Simulation summary

compound, symmetry, case, method, remark, result
KRbCd2F6, "Fm-3m, No. 225", -, GGA-PBEsol, -, crystal density 4.487 g cm⁻³; average distance from each atom to its closest neighbor 2.388 Å; unit cell dimension a 8.820 Å; Rb–neighbour distance averaged over the 12 closest atoms 3.118 Å; K–neighbour distance averaged over the 12 closest atoms 3.118 Å
Na3Sr3As2Sb, "P-62m, No. 189", -, GGA-PBEsol, -, hole effective mass m_h* harmonically averaged over directions 0.283 m0
AgCu3In, "P-1, No. 2", "(001) face, d_slab = 12.1 Å", N12, -, electronic density of states near the Fermi level (within about 0.2 eV) 0.362 states/eV per atom
TiTaWAl, "P4mm, No. 99", "(110) face, d_slab = 6.9 Å", r2SCAN+SOC, -, surface energy per unit area 2.50 J m-2
KNa2Sb, -, "thin film exposing the (110) face, t ≈ 8 Å, outermost Na atoms replaced with Ag", r2SCAN meta-GGA, -, work function φ 3.56 eV
Zr2Ir6B, "Fm-3m, No. 225", "(111) face, d_slab = 18.6 Å", GGA-PBEsol, -, electronic density of states near the Fermi level (within about 0.2 eV) 0.414 states/eV per atom
Au2Sn3, "P63/mmc, No. 194", "(0001) face, d_slab = 6.6 Å", r2SCAN meta-GGA, -, average distance from each atom to its closest neighbor 2.826 Å; slab thickness between the outermost nuclei 4.557 Å; separation of the closest pair of atoms 2.768 Å
Cd2Zn3Hg3S2Te6, "C2, No. 5", -, r2SCAN meta-GGA, -, average volume per atom 30.1 Å3/atom
Fe2Pd3Ni, "C2/m, No. 12", "(100) face, d_slab = 15.8 Å", GGA-PBEsol, -, magnetization M 1.32 Bohr magnetons per atom
Ir6Zn5Ge, "Cmmm, No. 65", "(010) face, d_slab = 12.7 Å", r2SCAN+SOC, doubtful: it includes the strain energy of another functional's geometry, surface energy per unit area 1.96 J m-2
ZnInGa, "C2/m, No. 12", "(001) face, d_slab = 6.0 Å", PET-OMAD-S (machine-learned potential), -, surface energy per unit area 0.72 J m-2
CaYSn2, "P4/mmm, No. 123", -, BLYP, -, elastic tensor component C33 84.53 GPa; elastic tensor component C44 13.65 GPa; Poisson's ratio ν_H in the Hill approximation 0.342